r2SCAN predicts that CsLaNi3Hf2Te6 in P31m has a bulk modulus of 20 GPa.

r2SCAN predicts that Cu₅LiRb₂Se₆ in P4̄m2 has a bulk modulus of 50 GPa.

r2SCAN gives Ba₂Nb₉O₃₂Ta₅W in P1 a bulk modulus of 140 GPa.

r2SCAN gives Co₃O₆Rh in R3 a bulk modulus of 272 GPa.

r2SCAN predicts that CdMgSb₄Zn₂ in P2₁ has a bulk modulus of 49 GPa.

r2SCAN+U gives GeW2O6 in P42/mnm a bulk modulus of 247 GPa.

r2SCAN predicts that AlGa₂Sc in P4/mmm has a bulk modulus of 87 GPa.

r2SCAN predicts that Ca₄N₈NbTa₃ in P6₃/mmc has a bulk modulus of 215 GPa.

r2SCAN gives BeGeN₄SiZn in I4̄ a bulk modulus of 210 GPa.

r2SCAN predicts that aragonite (calcium carbonate) has a bulk modulus of 77 GPa. In the lab, it shows a bulk modulus of 64.8 GPa (aragonite, powder, K0' = 4, high-pressure X-ray diffraction).

r2SCAN gives calciotantite (CaO₁₁Ta₄) a bulk modulus of 189 GPa.

r2SCAN+rVV10 predicts that S₄Tm₃ in C2/m has a bulk modulus of 69 GPa.

r2SCAN gives Al₄Ti in I4/m a bulk modulus of 105 GPa.

r2SCAN gives ordered BeTe₀.₈S₀.₂ in I4̄ a bulk modulus of 65 GPa.

r2SCAN+rVV10 gives Cl₂Cs₄Se in Cmmm a bulk modulus of 7 GPa.

r2SCAN+rVV10 gives AlSb3 in P3m1 a bulk modulus of 47 GPa.

r2SCAN+rVV10 predicts that ordered BeSe₀.₂₅S₀.₇₅ in P4̄3m has a bulk modulus of 94 GPa.

r2SCAN+rVV10 gives CsKAs in P63/mmc a bulk modulus of 19 GPa.

r2SCAN+U predicts that WMo3O6 in R3 has a bulk modulus of 193 GPa.

r2SCAN gives C₂MoSc in R3̄m a bulk modulus of 255 GPa.

r2SCAN gives AgKO₁₄Si₄Ta₂ in P2₁ a bulk modulus of 90 GPa.

r2SCAN+rVV10 gives Si₂Te₃ (silicon telluride) in P3̄1m a bulk modulus of 32 GPa.

PBEsol predicts that LiN₄Ti₄ in I4/m has a bulk modulus of 188 GPa.

r2SCAN+rVV10 predicts that OSbSr₃ in Pm3̄m has a bulk modulus of 51 GPa.